Computed values

formula & symmetry & system & theory & remark & result \\
\hline
gaseous TaO2F & - & name: fluorodioxotantalum & binary-encounter-Bethe (BEB) theory on Hartree-Fock orbitals with an ωB97M-V threshold & not checked against measurements; Hartree-Fock's electronic state may differ from DFT's & electron-impact TICS at 12 eV 0.0788 Å²; electron-impact TICS at 15 eV 0.527 Å²; electron-impact TICS at 20 eV 1.94 Å²; electron-impact TICS at 30 eV 4.27 Å²; electron-impact TICS at 50 eV 6.49 Å²; electron-impact TICS at 70 eV 7.35 Å² \\
tetragonal (P42/nmc) HfO2 with Al on 12.5% of the cation sites and Ta on 12.5% of the cation sites & - & stress-free, one quasi-random Hf24Al4Ta4O64 cell & HSE06 & the same calculation in r2SCAN+rVV10 missed its lab check; the tetragonal cell is distorted, and is tetragonal only on average & average clamped static dielectric constant 23.5; lowest principal clamped static permittivity ε^S 16.0; ε$_{2}$^S (static, ε$_{1}$^S ≤ ε$_{2}$^S ≤ ε$_{3}$^S, principal values) 21.7; largest principal static relative permittivity ε^S 32.8 \\
*SiHCH3 → *SiCH3 + *H on the Co/Si-terminated CoSi2(110) facet & - & - & harmonic transition-state theory on RPBE//rev-vdW-DF2 & - & log10 of the forward rate constant in s⁻¹ at 200 °C 12.5; log10 of the forward rate constant in s⁻¹ at 300 °C 12.7; log10 of the forward rate constant in s⁻¹ at 400 °C 12.8; log10 k$_{b}$ (s⁻¹ per site, unit coverages) at 300 °C 9.1 \\
reaction in water in which HO$_{2}$⁻ retains its O–O bond while cleaving the Si–O bond of a Si(OH)$_{2}$F-OSiH$_{3}$ cluster used to model SiO$_{2}$ & - & 3 further explicit waters, etchant at 1 mol/L, associative path & PBE0-D3(BJ)/SMD//B3LYP-D4 & this method missed its lab check & free energy of the pre-reaction complex with respect to the isolated reactants at 25 °C -30.8 kJ/mol; ΔG of TS1 for Si-O bond formation at 25 °C with respect to the separate reactants 10.4 kJ/mol; free energy of the adduct intermediate relative to the isolated reactants at 25 °C -17.2 kJ/mol; G(TS2) − G(separated reactants) for the Si–O bond-breaking step at 25 °C 36.9 kJ/mol; ΔG$_{PC}$ relative to isolated reactants (T = 25 °C) -4.1 kJ/mol \\
zinc-blende InP & F-43m & interstitial Co, in the growth that favours it most, with chemical potentials relative to the elements of -0.38 eV for Co & r²SCAN+rVV10 with HSE06 band edges & a lower state may be missing; not checked against measurements & formation energy (charge +2, Fermi level at VBM) 1.04 eV; formation energy (charge +1, Fermi level at VBM) 1.28 eV; defect formation enthalpy with the Fermi energy at midgap 1.98 eV \\
amorphous Ta2O5 with 4.7 OH per nm² & - & full inhibitor layer of acetic acid (bound by AcOH + OH* → C2H3O2* + H2O), 1.27 nm² cell, 3.9 molecules per nm² & ωB97M-V//r²SCAN+rVV10 & r2SCAN+rVV10 missed its lab check on layers' densities and losses; one patch of a glass that a learned potential made; the slab has a lower form & average energy change of the reaction per molecule -0.28 eV; re-adsorption reaction energy of the least strongly bound molecule -0.12 eV \\
tetragonal (P42/nmc) ZrO$_{2}$ doped with 6.25 at.% Ti (cation basis) & - & clamped to the polar phase's (001) plane at 0% biaxial strain, in its own lowest orientation, one quasi-random Zr30Ti2O64 cell & PBEsol & not checked against measurements & computed E$_{g}$ (counting any defect levels) 3.47 eV \\
the gas-phase dissociative electron attachment e⁻ + CoCl2(C2H4) → CoCl(C2H4)⁻ + Cl & - & - & ωB97M-V//ωB97X-D3(BJ) & not checked against measurements; spin-contaminated & thermochemical threshold E$_{th}$(0 K) 2.18 eV \\
silicon & Fd$\bar{3}$m, No. 227 & Co occupying an interstitial site at a (111) extrinsic fault, charge +1 & r2SCAN & - & Bader charge of Co at the lowest-energy site in or adjacent to the fault 0.26 e; d$_{NN}$ for Co on the lowest-energy site in or beside the fault 2.414 angstrom; QTAIM charge of Co at a site remote from the fault 0.27 e; nearest-neighbor distance of Co far from the fault 2.414 angstrom \\
Cl⁻ + SiFCl$_{2}$⁺ ion-pair channel of gas-phase SiFCl$_{3}$ under electron impact & - & - & CCSD(T)//ωB97X-D3(BJ) & not checked against measurements & thermochemical threshold E$_{th}$(0 K) 9.42 eV \\
antipolar orthorhombic (Pbca) ZrO2 with Ba on 3.12% of the cation sites and compensating vacancies on 1.56% of the O sites & - & clamped to the polar phase's (111) plane at +3% biaxial strain, in its own lowest orientation, one quasi-random Zr31BaO63 cell & r²SCAN+rVV10 & not checked against measurements & ΔE vs. polar Pca21 film 6.0 meV per formula unit \\
gallium nitride & - & substitutional Pt on the Ga site (PtGa), in its lowest form at each charge & HSE06 & not checked against measurements & (−/0) level relative to the valence band maximum 2.40 eV; pressure coefficient of ε(0/-1) − E$_{V}$ 3 meV/GPa; pressure coefficient of E$_{C}$ − ε(0/-1) 35 meV/GPa \\
rutile TiO$_{2}$ with 2 Al_Ti and 1 V_O per 16-f.u. cell & - & lowest arrangement found, (001) film at -1% biaxial strain, space group Cm, the ideal rutile cell's axes a ≤ b & PBEsol & not checked against measurements; the rutile cell can't hold a distortion that may lower it; functionals disagree on whether it's polar; the cell is polar, so this may be a frozen ferroelectric's response; undoped rutile TiO2 comes out much too soft; includes local shifts around the defects & P$_{ionic}$ from formal oxidation states 8.7 μC/cm2 \\
Ga-site-doped GaAs (F-43m) with 3.4×10²⁰ Mg atoms per cm³ (1.56% of that sublattice) & - & periodic array of neutral dopants, at the undoped r2SCAN lattice, no spin-orbit coupling & r2SCAN & not checked against measurements & position of the L conduction-band minimum relative to E$_{c}$ before doping 0.410 eV; shift of the L-point conduction band valley relative to E$_{C}$ after doping -0.006 eV \\
BPSG (Si$_{28}$B$_{6}$P$_{4}$O$_{75}$ model, Si:B:P = 14:3:2) & - & reaction P-O + H2O → P-OH + H-O of one molecule with one P-O bond, at one 1.56 Å bond picked as typical, with the attacked P bonded to 4 O, and the leaving O to 1 P and 1 Si at an angle of 151° to the bond, at the transition state & r²SCAN+rVV10 & the glass is a bond-switching model; other bonds change too; the highest of 2 saddles; the H passes by way of another atom; a higher saddle may lie on the way & Bader effective charge of the P being attacked 3.71 e; net atomic charge of the leaving O from Bader analysis -1.59 e; QTAIM charge of the molecule's O atom -1.26 e; transferred-H Bader charge 0.64 e \\
gaseous W(NtBu)(NMe2) & - & name: (tert-butylimido)(dimethylamido)tungsten & PBE0-D3(BJ)//ωB97X-D3(BJ) & the doublet is spin-contaminated, so the true gap may differ much; a ground state's spin is unsure & relative electronic energy of the doublet state (quartet = 0) 0.24 eV \\
amorphous In-Zn-O with In:Zn = 1:3 & - & O atom (bonded to 1 In and 3 Zn; 3.25 Å from the defect) at interstitial H (charge -1; as H on metal; nearest metals Zn at 1.7 Å, Zn at 1.8 Å, Zn at 2.5 Å, Zn at 2.6 Å and Zn at 3.0 Å) & r2SCAN & such values missed their lab check; a learned potential made the glass; usually not the lowest form at this charge; includes a lasting rearrangement of the glass; the sign means little, as η is near 1 & C_Q(¹⁷O) -3.26 MHz; η$_{Q}$ 0.99 \\
otherwise clean Si(001)-2×1 in which one C atom replaces the first atom's dimer partner & - & reaction H* + H* → H2(g) (recombinative desorption) at neighbouring atoms of two dimers in one row (Si-H and Si-H), 2.36 nm² cell & RPBE//r²SCAN+rVV10 & r2SCAN+rVV10 missed its lab check on barriers & activation energy barrier (E$_{a}$) 1.97 eV; reverse activation barrier measured from the adsorbed final state 0.60 eV \\
monoclinic P21/c ZrO$_{2}$ with 3.12% anion-site N doping and 1.56% of O sites vacant for charge compensation & - & clamped to the polar phase's (001) plane at 0% biaxial strain, in its own lowest orientation, Zr32O61N2 cell & HSE06 on r²SCAN+rVV10 geometries & not checked against measurements & computed E$_{g}$ (counting any defect levels) 4.77 eV \\
pair of neutral O and La atoms in vacuum & - & lowest electronic state found, classical scattering by the repulsive part of the potential, by centre-of-mass energy & scalar-relativistic Hartree-Fock & not checked against measurements; the basis may hold a barely bound electron too tightly & diffusion cross section at 3000 eV 0.432 Å² \\
monoclinic ZrO$_{2}$($\bar{1}$11) hydroxylated to 4.5 bridged OH groups/nm² & - & C atom (in C6H13S; bonded to 2 H and 2 C; one of 4 alike) of reacted HexSH (split into C6H13S (on Zr) and H (on O)), coverage 0.75 per nm² & PBEsol ΔSCF on r²SCAN+rVV10 geometries & its lab check passed, but had no case like this; other products may be lower & C 1s core-level binding energy (CLBE, from the surface's pre-adsorption vacuum level, aligned to one measured peak) 289.26 eV \\
amorphous Ga-Zn-O with Ga:Zn = 1:1 & - & O atom (bonded to 1 Ga and 2 Zn; 2.99 Å from the defect) (the higher in coupling of 2 such) at an O vacancy holding one H (charge -1; as H on metal; the missing O was bonded to 2 Ga and 2 Zn; nearest metals Zn at 1.9 Å, Ga at 2.1 Å, Ga at 2.1 Å, Zn at 2.2 Å and Zn at 3.2 Å) & HSE06 on r²SCAN geometries & such values missed their lab check; a learned potential made the glass; metals trap two of the electrons, and in HSE06 such forms are almost never as stable as charge +1 & C_Q(¹⁷O) 6.39 MHz \\
removal of one neutral chlorine atom from PClBr$_{2}$⁺ in vacuum to leave PBr$_{2}$⁺ & - & - & ωB97M-V//ωB97X-D3(BJ) & not checked against measurements & energy change on dissociation at 0 K 2.13 eV \\
solid W(C2HF2N)(CO)5 (C2HF2N has SMILES [C-]#[N+]C(F)F) & - & molecular crystal, space group P-1, 2 formula units per primitive cell, hypothetical packing copied from the Cr analogue & PBE0-D4//rev-vdW-DF2 & the same calculation in rev-vdW-DF2 missed its lab check on differences between like compounds & static sublimation energy without vibrational contributions 92.6 kJ/mol; Δ$_{sub}$H at 298 K 87.0 kJ/mol; DFT-D4 dispersion term in the electronic sublimation energy 96.0 kJ/mol \\